DFT results

Si₃₆O₇₅H₆ model of amorphous SiO₂ with a 1:6 OH-to-Si ratio, one NH3 molecule, at one cell's lowest site, centred 2.25 Å from the nearest atom of the undisturbed glass, closest contact N to H 1.60 Å
functional: r²SCAN+rVV10
remark: not checked against measurements; the glass is a bond-switching model
solution energy (from the free gas, negative if bound): -0.84 eV
zero-point correction to the solution energy: 0.10 eV

amorphous SiO2 with 4.1 OH per nm², carrying the product of O-H* + Ru(PhEt)(Et-chd) → O-Ru(PhEt)(Et-chd·H)*, reaction Ru(PhEt)(Et-chd·H)* + H2 → Ru(Et-chd·H)(H2)* + PhEt, 1.45 nm² cell, gas at 10 Pa
functional: transition-state theory on optB88-vdW//r²SCAN+rVV10
remark: not checked against measurements; a lower path may exist; from a constrained structure, not a true saddle; one patch of a glass that a learned potential made; the precursor's own reaction is doubtful; the slab has a lower form; with estimated vibrations
log10 of the net rate per site in s⁻¹, ignoring competing reactions (150 °C): -21.0
log10 of the net rate per site in s⁻¹, ignoring competing reactions (250 °C): -16.3
log10 of the net rate per site in s⁻¹, ignoring competing reactions (350 °C): -13.1
log10 of the net rate per site in s⁻¹, ignoring competing reactions (450 °C): -10.8

formation of the CHF₂⁻ product ion from gas-phase CHF₂CF₂⁻ by CF₂ loss, parent molecule: 1,1,2,2-tetrafluoroethyl radical
functional: ωB97M-V//ωB97X-D3(BJ)
remark: not checked against measurements
dissociation energy at 0 K: 3.17 eV

isolated O⁰–Cd⁰ atom pair, lowest electronic state found, head-on collision, by centre-of-mass energy
functional: scalar-relativistic CCSD(T)
remark: not checked against measurements
distance of closest approach (at 1 eV): 1.589 Å
distance of closest approach (at 3 eV): 1.492 Å
distance of closest approach (at 10 eV): 1.324 Å
distance of closest approach (at 30 eV): 1.124 Å
distance of closest approach (at 100 eV): 0.878 Å
distance of closest approach (at 300 eV): 0.663 Å

a-InGaZnO (In:Ga:Zn = 5:1:6), O atom (neighbours Zn at 1.91 Å (which has 4 O), Zn at 1.91 Å (4 O), In at 2.04 Å (5 O)), defect-free, quenched sample 3, 1 eV broadening, energy scale calibrated to ZnO's measured peak
functional: r²SCAN with a full core hole
remark: not checked against measurements; a learned potential made the glass
peak cross-section of the O K-edge absorption (1st of 2 peaks): 1.04 Mb
peak cross-section of the O K-edge absorption (2nd of 2 peaks): 0.45 Mb

Mo3Al (space group Pm-3n), off-center C on Mo's site
functional: LAK + defect scattering theory
remark: not checked against measurements
residual resistivity in the dilute limit: 38.6 μΩ cm per at.%

indium gallium zinc oxide (space group P2/m, #10), interstitial H atom complexed with a substitutional N impurity at the O site, Ga and Zn ordered in rows, charge 0, on the O site with 2 Ga at 1.90 Å and 2 Zn at 1.99 to 2.34 Å, atom: Zn with 4 O at 1.95 to 2.29 Å and 1 N at 2.01 Å, 2.0 Å from the defect
functional: r²SCAN ΔSCF
remark: such values missed their lab check, which had only other elements
core-level Zn 2p binding-energy shift (relative to the perfect crystal): -0.09 eV
initial-state part of the Zn 2p shift (relative to the perfect crystal): 0.05 eV
final-state (screening) part of the Zn 2p shift (relative to the perfect crystal): -0.14 eV

the reaction SiH2OCH3* → CH3O* + SiH2* on Si-terminated NbSi2(10-12)
functional: harmonic transition-state theory on rev-vdW-DF2
remark: this method missed its lab check on barriers; the surface itself rearranges
log10 of the forward rate constant in s⁻¹ (200 °C): 11.7
log10 of the forward rate constant in s⁻¹ (300 °C): 11.9
log10 of the forward rate constant in s⁻¹ (400 °C): 12.1

GaAs (space group F-43m), Mn on Ga's site at the extrinsic stacking fault on (111), charge -1, relative to its site in the bulk on the polar fault's lower-energy side
functional: PBEsol on rescaled r²SCAN geometries (VASP)
remark: not checked against measurements; uncertain by about 0.005 eV from the potential step across the fault
site energy (1.2 Å from the fault's middle towards the anion face, in cubic stacking): 0.007 eV
site energy (2.0 Å from the fault's middle towards the cation face, in hexagonal stacking): -0.010 eV
site energy (4.5 Å from the fault's middle towards the anion face, in hexagonal stacking): -0.015 eV

isolated Be⁰–Pd⁰ atom pair, lowest electronic state found, relative to the separate atoms
functional: scalar-relativistic ωB97M-V
remark: not checked against measurements
interaction energy (0.125 Å apart): 8473.4 eV
interaction energy (0.15 Å apart): 6140.1 eV
interaction energy (0.2 Å apart): 3623.2 eV
interaction energy (0.25 Å apart): 2338.0 eV
interaction energy (0.3 Å apart): 1554.8 eV
interaction energy (0.35 Å apart): 1059.3 eV

hydrogen-passivated germanium (001) surface with 2×1 periodicity, reaction SiH2(g) + H* → SiH3* (insertion in a surface bond) at a surface Ge atom, 2.56 nm² cell
functional: ωB97M-V//r²SCAN+rVV10
remark: not checked against measurements; a structure isn't fully relaxed
reaction energy (from the separated reactants to the product): -2.82 eV

polar orthorhombic (Pca21) HfO2 with Ce on 3.12% of the cation sites, stress-free, one quasi-random Hf31CeO64 cell, uniform polarization reversal with oxygen crossing the cation planes, through Pbcm
functional: r²SCAN+rVV10
mean travel of the anions relative to the cations: 0.697 Å
effective charge of an anion over its travel: -2.05 e

bare Mo(110), O atom (bonded to C, and to Mo of the surface) of intact adsorbed RuCpEt(CO)2, coverage 0.89 per nm²
functional: RPBE ΔSCF on r²SCAN+rVV10 geometries
remark: its lab check passed, but had no case like this
core-level O 1s binding energy (from the Fermi level, calibrated to one measured line): 530.90 eV

the reaction Rh(acac)(CO)2* → Rh(CH3C(O)CHC(CH2)O)(CO)2* + H* on Rh(111) precovered with 6.4 CH3 per nm², 1.57 nm² cell, acac: acetylacetonate
functional: rev-vdW-DF2
remark: this method missed its lab check on clean surfaces' barriers; the barrier may be too high, as the path starts above the reactants' lowest state
activation barrier from the adsorbed reactant: 1.29 eV
energy of the transition state relative to the gas-phase reactant: -1.23 eV
energy of the transition state less that on the clean surface, both relative to the gas: 1.69 eV

gas-phase reaction ZnH(OtBu) → Zn + tBuOH
functional: CCSD(T)//PBE0-D3(BJ)
remark: not checked against measurements
activation enthalpy at 298 K (one step): 256.9 kJ/mol

second intermediate in the aqueous oxidation of the Ge-Si bond of Ge(SiH3)2F-SiH3 (a cluster model of SiGe) by HO2⁻, 3 further explicit waters, etchant at 1 mol/L, multistep oxidation; at this point: with the bond broken and nothing in its place
functional: ωB97M-V/SMD//B3LYP-D4
intrinsic atomic orbital charge on the central Ge: -0.02 e
intrinsic atomic orbital charge on the leaving Si: 1.01 e